Computed values

compound & space group & case & theory & remark & result \\
\hline
alpha-aluminum(III) oxide & R$\bar{3}$c, #167 & Ga-for-Al substitution paired with an O vacancy, spin magnetic moments of 0 and 1 μB in charge states 0 and -1, respectively & DFT-r2SCAN & this method missed its lab check & transition level above valence band (0/-1) 6.33 eV; transition level below conduction band (0/-1) 0.82 eV \\
Si$_{0.5}$Ge$_{0.5}$(100)(2×1) surface with one chlorine atom bonded to each end of every dimer & - & I atom (bonded to Ge of the surface) of reacted SiH2I2 (split into ClH2ISi (with Cl from the slab, with no bond to the surface) and I (on Ge)), at a coverage of 0.82/nm² & HSE06 ΔSCF on r2SCAN+rVV10 geometries & its lab check passed, but had no case like this; one random arrangement of the alloy; other products may be lower & core-level I 3d5/2 binding energy (from the vacuum level of the adsorbate-free surface, calibrated to one measured line) 624.99 eV \\
elemental silicon & - & substitutional Se impurity paired with a substitutional Sn impurity, charge +1, spin 1/2, about C3v symmetry, nucleus: Si with 4 Si at 2.35 to 2.36 Å, 5.81 Å from the atom with the most spin, mean of 3 alike & DFT-HSE06 & probably depends on the cell's size & net spin on the atom (in its Voronoi cell) 0.005 electrons; net s spin on the atom (in its PAW sphere) 0.002 electrons; net p spin on the atom (in its PAW sphere) 0.001 electrons \\
ordered Hf$_{0.5}$Zr$_{0.5}$O$_2$ & Pc, #7 & N-for-O substitution paired with a Si-for-Hf substitution, polar orthorhombic phase, Hf and Zr in alternate (001) planes, charge -1, at a 4-fold site of O, C1 symmetry, local vibrational mode: the 2nd highest of 3 & DFT-r2SCAN & its lab check passed, but had no case like this & isotope shift of the harmonic wavenumber (³⁰Si in place of ²⁸Si at the defect's Si) -11.2 cm-1; isotope shift of the harmonic wavenumber (¹⁵N in place of ¹⁴N at the defect's N) -1.2 cm-1 \\
fluorinated monoclinic HfO2(001), with 7.6 bridging F per nm² & - & Mo atom (in F5Mo; bonded to 5 F, and to O of the surface) of reacted MoF6 (split into F5Mo (on Hf and O) and F (on Hf)), coverage 0.95 per nm² & r2SCAN ΔSCF on r2SCAN+rVV10 geometries & its lab check passed, but had no case like this; one of several forms of this termination; the surface is metastable, as it has a lower form; its calibration, in a metal, may not carry over; other products may be lower; less sure, as electrons probably drifted into a level that the hole pulls down; functionals disagree widely; less sure for a transition metal in a compound & core-level Mo 3d5/2 binding energy (from the vacuum level of the adsorbate-free surface, calibrated to one measured line) 240.99 eV \\
aluminium nitride & - & Au-for-Al substitution, spin magnetic moments of 2 and 1 μB in charge states 0 and -1, respectively & DD-r2SCAN & such values missed their lab check & vertical emission energy if radiative (electron capture at charge 0) 3.58 eV; vertical photoionization energy (electron release from charge -1) 4.72 eV; vertical emission energy if radiative (hole capture at charge -1) 1.93 eV; vertical photoionization energy (hole release from charge 0) 3.07 eV \\
bare Mo(110) & - & band of the wag of CH2 bonded to C and three Mo (mixed with the wag of CH2 bonded to C and two Mo; one mode per cell) at the reacting site after the step Et* → CH2=CH2* + H* (earlier: Et is adsorbed alone), 1.1 nm² cell & r2SCAN+rVV10 & the product may have lower forms & share of the named motion in the band 45 % \\
CHCHCHCC* → CHCHCC* + CH* on Al-terminated Ni$_2$Al$_3$(10$\bar{1}$1) & - & - & rev-vdW-DF2 & not checked against measurements & reaction energy (each species adsorbed separately) -0.56 eV \\
a-GeO$_2$ & - & reaction Ge-O + HCl → Ge-Cl + H-O of one molecule with one Ge-O bond, for the bond with the lowest-lying transition state identified & r2SCAN on r2SCAN+rVV10 geometries & barely checked against measurements; a learned potential made the glass; probably about 0.2 eV too low, to judge by coupled cluster on molecules; a higher saddle may lie on the way & activation barrier (from the molecule's lowest state beside the bond) 0.44 eV \\
gas-phase Cu(dmap)2 + OH ⟶ Cu(CH$_3$N(CH$_3$)CHCH(CH$_3$)O)(dmap) + H$_2$O & - & dmap: 1-dimethylamino-2-propoxide & PW6B95-D3(BJ)//ωB97X-D3(BJ) & the same calculation in ωB97M-V missed its lab check on transition metals' reaction enthalpies & reaction enthalpy at 298 K -144.4 kJ/mol \\
adsorbate-free W(110) & - & C atom (bonded to 3 H and N; C-N 1.44 Å; one of 4 alike) of intact adsorbed Sn(NMe2)4, at a coverage of 0.88/nm² & PBEsol ΔSCF on r2SCAN+rVV10 geometries & not checked against measurements; at best metastable, as a reacted form is lower & core-level C 1s binding-energy shift (relative to C bonded to 3 H and N in gaseous Sn(NMe2)4, after adding the adsorbate-free surface's work function) -1.00 eV \\
elemental rhodium & Fm$\bar{3}$m, #225 & cleavage along a (111) plane doped with Cd at Rh sites, 4.0 Cd atoms/nm² (1 per 4 primitive surface cells), charge-neutral supercell, cleaved between atomic layers 2.19 Å apart & RPBE on rescaled r2SCAN geometries & not checked against measurements; may be of another magnetic state & change in the rigid work of separation per Cd atom (from the pure crystal's) -0.77 eV; peak traction (in rigid separation, estimated at r2SCAN's peak opening) 25.7 GPa; relative change in the peak traction (from the pure crystal's, estimated at r2SCAN's peak opening) -13.9 % \\
the reaction Co(CH2CHCH2)(CO)3* → Co(CH2CHCH2)(CO)2* + CO* on Co/Si-terminated CoSi2(110) & - & - & harmonic transition-state theory on r2SCAN+rVV10//rev-vdW-DF2 & the same calculation in rev-vdW-DF2 missed its lab check on barriers; DFT didn't follow the whole path & log10 of the backward rate constant in s⁻¹ (300 °C, per site at unit coverages) -13.6; log10 of the reaction probability per collision from the gas (300 °C) -1.2 \\
non-crystalline In–Ga–Zn oxide with [In]:[Ga]:[Zn] = 1:2:1 & - & H atom (neighbours Ga at 1.61 Å (which has 3 O), Zn at 1.78 Å (3 O); nearest O at 2.45 and 2.56 Å; H at 2.23 Å) at an O vacancy holding two H (charge 0; as two H on metals; the missing O was bonded to 2 Ga and 1 Zn; nearest metals Zn at 1.7 Å, Ga at 1.9 Å, Ga at 2.1 Å, Ga at 3.1 Å and Zn at 3.3 Å) & HSE06 on r2SCAN geometries & such values missed their lab check, which had only other elements; a learned potential made the glass & quadrupole coupling C_Q of ²H 0.081 MHz; field-gradient asymmetry η 0.24 \\
the reaction Mo(HBr)(NH2)Br* → Mo(NH2)Br* + HBr* on Mo/N-terminated β-Mo2N(001) & - & - & harmonic transition-state theory on RPBE//rev-vdW-DF2 & - & log10 of the forward rate constant in s⁻¹ (200 °C) 11.3; log10 of the forward rate constant in s⁻¹ (300 °C) 11.5; log10 of the forward rate constant in s⁻¹ (400 °C) 11.7 \\
gas-phase ion-pair formation e⁻ + GaH(NMe2)2 → GaH(NMe2)⁻ + NMe2⁺ (rearranged) + e⁻ & - & - & B2GP-PLYP-D3(BJ)//ωB97X-D3(BJ) & not checked against measurements & thermochemical threshold energy at 0 K 7.74 eV \\
4H-carborundum & P6$_3$mc, #186 & Sc-for-Si substitution paired with a Si vacancy, both defects at cubic (k) sites of the Si sublattice, net magnetic moment 1 μB when the charge is 0 and 2 μB when it is -1 & DD-r2SCAN + one-dimensional multiphonon theory with HSE06 coupling & the same atoms are lower as another defect; the spin is unsure; may be a broken-symmetry spin state; from an extrapolated curve; other routes probably dominate; such values missed their lab check badly, and real capture can be far faster & direct multiphonon capture cross-section at 300 K (hole capture at charge -1) 4.7e-16 cm² \\
first transition state in the aqueous cleavage of the Si-H bond of Si(OSiH3)2(SiH3)-H (a cluster model of silicon's native oxide) by OH⁻ with N(CH3)4⁺ & - & 3 further explicit waters, etchant at 1 mol/L, its parts already together, associative path; at this point: Si-O forms and H transfer & ωB97M-V/SMD//B3LYP-D4 & - & Si-H Wiberg bond order (bond to the leaving group) 0.87; intrinsic atomic orbital charge on the central Si 1.20 e; intrinsic atomic orbital charge on the leaving H -0.19 e; Si-O Wiberg bond order (forming bond) 0.10 \\
the aqueous cleavage of the Si-C bond of SiF3-CH2SiH3 (a cluster model of SiC or SiCO) by H3PO4 & - & 3 further explicit waters, etchant at 1 mol/L, associative path & r2SCAN-D4/SMD//B3LYP-D4 & this method missed its lab check & Gibbs energy of the reactant complex relative to the separated reactants (25 °C) 29.3 kJ/mol; Gibbs energy of the first transition state relative to the separated reactants (2 Si-O bonds form, 25 °C) 77.3 kJ/mol; Gibbs energy of the intermediate relative to the separated reactants (adduct, 25 °C) 53.8 kJ/mol; Gibbs energy of the second transition state relative to the separated reactants (Si-C breaks and H transfer, 25 °C) 133.7 kJ/mol; Gibbs energy of the product complex relative to the separated reactants (25 °C) -64.2 kJ/mol \\
amorphous InGaZnO$_4$ generated with a cooling rate of 3 K/ps & - & In atom (bonded to 5 O; 2.65 Å from the defect) at an O vacancy holding two H (charge +2; as one H on metal and a hydroxyl; the missing O was bonded to 2 In and 2 Zn; nearest metals In at 2.1 Å, In at 2.1 Å, Zn at 2.2 Å, Zn at 2.5 Å and Ga at 3.4 Å) & DFT-r2SCAN & not checked against measurements; a learned potential made the glass; without the cell's charged background, about 0.2 eV higher per unit of positive charge; with the core hole its sign may differ & initial-state In 1s binding-energy shift (relative to its element's mean in the defect-free film) -0.13 eV; initial-state In 1s binding-energy shift (relative to the same atom without the defect) 0.08 eV \\
aqueous oxidation of the Si-H bond of Si(OSiH$_3$)$_2$(SiH$_3$)-H (a cluster model of silicon's native oxide) by H$_2$SO$_5$ & - & 3 extra explicit water molecules, etchant 1 M with components pre-complexed, non-lowest alternative, concerted one-step oxidation & r2SCAN-D4/SMD//B3LYP-D4 & this method missed its lab check & Gibbs energy barrier at 25 °C (largest rise from the reactants or any minimum reached first) 87.6 kJ/mol \\
(101) face of alpha-cristobalite SiO$_2$ carrying 4.9 hydroxyls per square nanometre as single silanols & - & C atom (in C10H10O3Y; bonded to H, O and 2 C; one of 2 alike) of the adsorbed product of the step O-Y(C5H5)2* + O3 → O-Y(C5H5)(C5H5O3)* (earlier: YCp3 binds at O-H and loses Cp as CpH), at a coverage of 0.61/nm² & r2SCAN on r2SCAN+rVV10 geometries & the product may have lower forms & Bader charge of C (ground state) 0.42 e; Bader charge of C (with the core hole, counting its charge) -0.60 e; adsorbate's gain of Bader electrons with the core hole (which overstates the charge transfer) 0.08; range of the initial-state C 1s shifts over the like atoms (highest less lowest) 0.07 eV \\
reaction Ru(acac)2(CO)2* → Ru(acac)(CO)2* + acac* on Ru(10-15) precovered with 1.2 acac per nm² & - & 1.69 nm² cell, acac: acetylacetonate & rev-vdW-DF2 & this method missed its lab check on clean surfaces' barriers; DFT didn't follow the whole path & activation barrier from the adsorbed reactant 0.65 eV; energy of the transition state relative to the gas-phase reactant -2.33 eV \\
reaction Zr(CH3O)(MeCp)2(CH3)(g) + 2 SiH4(g) → ZrSi2(s) + 2 cyclo[C(CH2)CHCHCHCH](g) + 1/2 C2H2(g) + CO(g) + 15/2 H2(g) & - & - & r2SCAN+rVV10//rev-vdW-DF2 & this method missed its lab check, putting depositions too far uphill & electronic reaction energy 8.09 eV; reaction free energy with each gas at 1 bar (200 °C) 2.22 eV; reaction free energy with each gas at 1 bar (300 °C) 1.21 eV; reaction free energy with each gas at 1 bar (400 °C) 0.19 eV \\
SiH$_3$CH$_3$(ads) → CH$_3$(ads) + SiH$_3$(ads) on Si-terminated TiSi$_2$(111) (C54 phase) precovered with 8.8×10¹⁴ Br atoms/cm² & - & supercell area of 1.36 nm² & harmonic transition-state theory on optB88-vdW//rev-vdW-DF2 & the same calculation in rev-vdW-DF2 missed its lab check on clean surfaces' barriers; the surface itself rearranges; an adsorbed state may be short-lived; the layer has a lower arrangement that the search missed; the search may have missed a lower arrangement of the layer; may include a further rebuilding of the surface; the layer is metastable; only an estimate, as no saddle converged & log10 of the forward rate constant in s⁻¹ (200 °C) -15.9; log10 of the forward rate constant in s⁻¹ (300 °C) -11.5; log10 of the forward rate constant in s⁻¹ (400 °C) -8.5 \\
Zn$_2$SnO$_4$ (P$_{4122}$) with 6.25% of the Sn atoms replaced by Mo (7.7×10²⁰ cm⁻³) & - & neutral dopants in a periodic supercell, undoped r2SCAN lattice parameters, without SOC & TASK on r2SCAN geometries & not checked against measurements & theoretical mean energy of the second-lowest majority-spin impurity band in the gap (above the valence band edge) 2.77 eV; theoretical bottom of the second-lowest majority-spin impurity band in the gap (above the valence band edge) 2.76 eV; theoretical top of the second-lowest majority-spin impurity band in the gap (above the valence band edge) 2.78 eV; filling of the second-lowest majority-spin impurity band in the gap 0.0 %; share on Mo of the second-lowest majority-spin impurity band in the gap 76 %; share on Mo's neighbors of the second-lowest majority-spin impurity band in the gap 16 % \\
scandium trialuminide & Pm$\bar{3}$m, #221 & L1₂, equal biaxial tensile strain within (110), zero stress normal to the plane & RPBE & - & mean in-plane true stress (at 0.8% biaxial strain) 1.53 GPa; mean in-plane true stress (at 2% biaxial strain) 3.55 GPa; mean in-plane true stress (at 4% biaxial strain) 6.36 GPa; mean in-plane true stress (at 6% biaxial strain) 8.66 GPa; mean in-plane true stress (at 8% biaxial strain) 10.3 GPa; mean in-plane true stress (at 10% biaxial strain) 11.4 GPa \\
amorphous indium-gallium oxide (3:1 In:Ga) & - & O atom (bonded to 3 In at 2.10 to 2.17 Å), melt-quench model no. 7, without defects & HSE06 on r2SCAN geometries & such values missed their lab check; a learned potential made the glass & quadrupole coupling C_Q of ¹⁷O 5.18 MHz \\
otherwise clean GaN(10-10) & - & reaction SiH4(g) + NH2* → NH(SiH3)* + H2(g) (exchange with a surface group; the molecule's Si atom gives one of its own H atoms to the leaving group, and takes the surface's) at a surface Ga atom, a neighbouring N bears H, 1.32 nm² cell & r2SCAN+rVV10 & not checked against measurements; a higher saddle may lie on the way; other bonds change too; the reference surface relaxed to a lower form; the saddle covers only a later part of the step; the saddle covers only part of the step; the surface rearranged as it relaxed & reverse barrier (from the adsorbed products) 1.91 eV \\
W(110)/m-HfO$_2$(010)/W(110) stack with 5.6 extra O atoms per nm² & - & O atom (bonded to 3 W at 2.01 to 2.19 Å; 3.2 Å from the defect's centre; 1.1 Å outside the electrode's outer plane) at La on Hf's site (2.7 Å into the monoclinic HfO2(010) from the electrode's outer plane) in a stack & DFT-r2SCAN & one small model of the interface; includes a wider rearrangement of the stack; atoms move off their sites & Bader charge of O (ground state) -1.21 e \\
intermediate in the aqueous cleavage of the Si-C bond of Si(CH3)(OH)2-CH3 (a cluster model of a low-k organosilicate) by acid hydrolysis with H3O⁺ & - & 3 further explicit waters, etchant at 1 mol/L, dissociative path; at this point: with the bond broken and nothing in its place & ωB97M-V/SMD//B3LYP-D4 & - & intrinsic atomic orbital charge on the central Si 1.84 e; intrinsic atomic orbital charge on the leaving C -0.69 e \\
As monovacancy near the interface of Al$_2$O$_3$-capped, Ga-terminated GaAs(001) & - & 7.6 Å from interface 1 toward the GaAs bulk, top cation-terminated (001) GaAs/Al$_2$O$_3$ boundary, bonds to 4 Ga & HISS & one site in one model; shallow levels aren't counted; the defect moves or rebonds away from this site & stable charge with the Fermi level at the VBM of GaAs 3 e; stable charge with the Fermi level at the CBM of GaAs -3 e \\